Formula, Symmetry, System, Method, Result
CsKFe₂VO₅(PO₄), C2/m, -, r²SCAN+U, average volume per atom 15.5 Å^3/atom
RhSbTeO₆, P1̄, -, r²SCAN+rVV10, E_form -1.25 eV/atom
orthorhombic perovskite strontium hafnium oxide(101) surface, Pnma, -, r2SCAN, specific surface energy 1.33 J/m^2
GeSb₆I₂, P3̄m1, -, r²SCAN+rVV10, average volume per atom 33.5 Å^3/atom
Co₃GaC, Pm3̄m, -, r2SCAN, E_form 0.03 eV/atom
CoRhSi, Cmcm, "double counting: fixed, bands: pbesol, kelvin: 600", "PBEsol+DMFT at 600 K with a fixed double counting, paramagnetic", "computed paramagnetic-phase band gap from dynamical mean-field theory 0.0 eV; DMFT quasiparticle mass enhancement m*/m_b 1.90; Sommerfeld constant per formula unit calculated within DMFT 13.4 mJ/(mol K²); max. long-lived local moment m_z (DMFT, PM phase) 0.50 μ_B; largest unscreened (instantaneous) local moment along one axis within DMFT 1.46 μ_B"
NaLiCuOF₂, P1̄, -, r2SCAN, min(E_non-FM) − E_FM -53 meV per magnetic atom
Si2O3F2, R-3m, -, r2SCAN, E_form -3.17 eV/atom